Computed values

compound  symmetry  theory  remark  result
LiSrP  P4/nmm  PBEsol  -  hole mass (harmonic mean over directions) 0.295 m_e; shear modulus (Hill average) 33.21 GPa; Young's modulus (Hill average) 80.73 GPa; elastic constant C11 101.6 GPa; elastic constant C12 18.62 GPa
trigonal NaAgLiRhH₆  #156  r2SCAN+D3(BJ)-ATM  -  hole mass (harmonic mean over directions) 0.765 m_e; highest zone-centre vibration of the computed cell 1911 cm⁻¹
tetragonal RbKAg₂Se₂  #99  vdW-DF-C09  doubtful  hole mass (harmonic mean over directions) 0.330 m_e
rhombohedral LiSc₂BiO₆  #146  LDA  doubtful  hole mass (harmonic mean over directions) 2.602 m_e
tetragonal K₂NaSbO₄  #82  LDA  doubtful: it relaxed to a cell whose proportions differ from the given one's by over 8%  hole mass (harmonic mean over directions) 5.545 m_e
BaPtS6  P-1  r2SCAN  doubtful  hole mass (harmonic mean over directions) 1.149 m_e
orthorhombic MgZn₃S₃Te  #38  r2SCAN  -  hole mass (harmonic mean over directions) 0.324 m_e; highest zone-centre vibration of the computed cell 325.2 cm⁻¹
cubic Cs₂ZnGeCl₆  #225  r2SCAN+SOC  doubtful: the cell's symmetry or starting geometry may have kept it from a lower structure  hole mass (harmonic mean over directions) 0.664 m_e